formula, symmetry, system, theory, "nearest-neighbor distance of Ga at the dislocation core, charge state 0 [angstrom]", Löwdin atomic charge of Ga at the dislocation core (defect charge state 0) [e], "distance of the lowest-energy site from the dislocation core centre, charge state 0 [angstrom]", "excess Voronoi volume, in the undecorated dislocation core, of the lowest-energy site for defect charge 0 [%]"
InP, #216, "Ga substituting for P at the P core of a 30° Shockley partial, Burgers vector 1/6⟨112⟩, line along ⟨110⟩, glide plane (111), core structure: glide set, with its core atoms paired along the line, one defect per 16.7 Å of line", r2SCAN, 2.38, -0.15, 0.8, -3.5